Calculated properties

Hartree-Fock predicts that CaBaNH (P6$_3$mc) (-1.2% uniaxial strain along [0001]) has a theoretical E$_g$ (direct) of 8.973 eV.
GGA-PBEsol predicts that GaMn$_7$ (I4/mmm) has a shear sound speed (polycrystalline) of 3.110 km/s and a θ$_D$^el of 469.1 K.
revTPSS gives Au$_4$NbMg$_3$ (P4/mmm) a density of states N(E) averaged over approximately E$_F$ ± 0.2 eV of 0.416 states/eV per atom.
r²SCAN gives PuAl3 (Pm-3m) (+3% biaxial strain in the (001) plane) a theoretical energy band gap of 0.00 eV.